DFT results

[r²SCAN] crystalline Al on an a-HfSiO4 substrate, with 4.5 O/nm² at the interface (remark: a learned potential made the glass; this method failed its lab check): effective work function = 3.814 eV
[r²SCAN] YPt3 deposited on β-Ga2O3(001): interface energy = -0.09 J/m²
[r2SCAN+rVV10 with HSE06 band edges] Bi(0001) in contact with GaN(11−20): electron barrier = 1.25 eV
[r²SCAN] CoSi2 on 6H-SiC(0001): interface energy = 1.68 J/m²
[r2SCAN+rVV10] LaRh2(111)/Nb(111) junction: work of separation = 3.65 J/m², shortest distance across = 2.47 Å, contact potential = -0.85 eV
[r2SCAN+rVV10] HoMg(111)/Cs2GeF6(111) junction: shortest distance across = 2.34 Å, interface dipole = 2.04 eV
[r2SCAN+rVV10] Mo3Al2C(110)/Lu2Ti2O7(110) junction: shortest distance across = 1.79 Å, interface dipole = 1.03 eV
[r2SCAN+rVV10] ZrSi2(010)/cubic HfO2(111) junction: shortest distance across = 2.22 Å, interface dipole = -0.57 eV
[a dielectric-dependent hybrid+SOC] β-Al0.5In0.25Ga1.25O3–β-Al0.25In0.25Ga1.5O3 heterointerface grown on β-Al0.5In0.25Ga1.25O3(010) (remark: this method failed a lab check: barrier for holes): hole barrier from the first layer into the second = 0.073 eV
[r2SCAN+rVV10] P6/mmm TaB2(10-12) on P42/mnm ZnF2(100) (remark: this method failed a lab check: work of separation): work of separation = 1.59 J/m²
[r2SCAN+rVV10 with dielectric-dependent hybrid r2SCAN band edges] cubic CuI(110) deposited on CuAlTe2(110), coincidence cell 2 (remark: this method missed its lab check): valence offset (film less substrate) = -0.25 eV, conduction offset (film less substrate) = 0.46 eV
[r2SCAN+rVV10] TmMg(110)/FeGa3(101) junction: shortest distance across = 2.60 Å, interface dipole = -0.51 eV
[r2SCAN+rVV10] tetragonal BaTiO3(100) (distorted by relaxation)/WC(10-10) junction (remark: this method missed its lab check): electronic permittivity of the film's bulk crystal along the normal = 5.81
[HSE06+SOC] Al0.875Ga0.125P0.8125Sb0.1875/Al0.5Ga0.5P on GaP(001): electron barrier from the first layer into the second = 0.320 eV, hole barrier from the first layer into the second = 0.518 eV, calculated first layer's gap = 1.375 eV, calculated second layer's gap = 2.213 eV
[r²SCAN] crystalline MoRu on an a-Al2O3 substrate, with 4.5 O/nm² at the interface (remark: a learned potential made the glass; this method failed its lab check): effective work function = 4.874 eV
[r²SCAN] Ti solute in Au at 750 K: free energy of segregation to grain boundaries = -0.222 eV, segregation energy at the deepest site = -0.165 eV, volume added per dissolved atom = -1.593 Å³
[r2SCAN+rVV10] Fm-3m Rh(111) on P42/mnm MgF2(101) (remark: this method failed a lab check: work of separation): work of separation = 0.75 J/m²
[r2SCAN+rVV10 with HSE06 band edges] NbTe4(100)/monoclinic ZrO2(11-1) (remark: this method failed a lab check: a barrier's change between two metals on one substrate): electron barrier = 2.65 eV, hole barrier = 2.55 eV
[r2SCAN+rVV10 with HSE06 band edges] Ta5Ge3(101)/AgCoO2(0001) (remark: this method failed a lab check: a barrier's change between two metals on one substrate): electron barrier = 0.42 eV, hole barrier = 2.38 eV
[r2SCAN+rVV10] Al(100)/Na3OCl(100) junction (remark: this method failed a lab check: work of separation): work of separation = 1.29 J/m²
[HSE06+SOC] Ge–AlxGa1−xAs (x = 0.3125) heterointerface grown on GaAs(110) (remark: this method failed a lab check: barrier for electrons): electron barrier from the first layer into the second = 0.217 eV
[HSE06+SOC] ZnxMg1−xTe (x = 0.8125)–MgSe1−xTex (x = 0.5) heterointerface grown on MgSe0.5Te0.5(001): electron barrier from the first layer into the second = 0.042 eV, hole barrier from the first layer into the second = 0.866 eV, calculated first layer's gap = 2.028 eV, calculated second layer's gap = 2.937 eV
[r²SCAN] HfRh3 deposited on AlGaN2(0001): interface energy = 1.04 J/m²
[r²SCAN] ScIr deposited on CdS(000-1): interface energy = -0.13 J/m²